Calculated properties

formula  symmetry  case  functional  remark  bulk modulus [GPa]
Se$_{2}$Si  Ibam, No. 72  -  r²SCAN+D3(BJ)  doubtful: it relaxed to a cell whose proportions differ from the given one's by over 8%  15
Ca2MoWO8  P2/c  2 + 2 superlattice  PET-OMat-S (machine-learned potential)  -  73